{"compound": "BiO3Tl", "space_group": "No. 161", "method": "DFT-r2SCAN", "bulk elastic modulus [GPa]": 73}
{"compound": "Cd4S5Zn", "space_group": "No. 36", "method": "DFT-r2SCAN", "bulk elastic modulus [GPa]": 63}
{"compound": "Ca4Se3", "space_group": "No. 166", "method": "DFT-r2SCAN", "bulk elastic modulus [GPa]": 40}
{"compound": "Nb5Si4", "space_group": "No. 92", "method": "DFT-r2SCAN", "bulk elastic modulus [GPa]": 195}
{"compound": "BiNPr2", "space_group": "No. 129", "method": "DFT-r2SCAN", "bulk elastic modulus [GPa]": 64}
{"compound": "lithium scandate (LiScO2)", "space_group": "No. 141", "method": "DFT-r2SCAN", "bulk elastic modulus [GPa]": 131}
{"compound": "orthorhombic zinc silicon nitride", "space_group": "No. 33", "method": "r2SCAN+rVV10", "bulk elastic modulus [GPa]": 218}
{"compound": "spinel CdAl2S4", "space_group": "Fd-3m", "experiment": "CdAl2S4 (tetragonal, I-4): bulk modulus = 44.6 GPa", "method": "DFT-r2SCAN", "bulk elastic modulus [GPa]": 88}
{"compound": "ZrTiTe4", "space_group": "P2/m", "method": "r2SCAN+rVV10", "bulk elastic modulus [GPa]": 29}
{"compound": "AlInO3", "space_group": "No. 194", "method": "DFT-r2SCAN", "bulk elastic modulus [GPa]": 208}
{"compound": "Fe3Ir", "space_group": "No. 225", "method": "DFT-r2SCAN", "bulk elastic modulus [GPa]": 223}
{"compound": "CdMg2S4Zn", "space_group": "No. 31", "method": "DFT-r2SCAN", "bulk elastic modulus [GPa]": 64}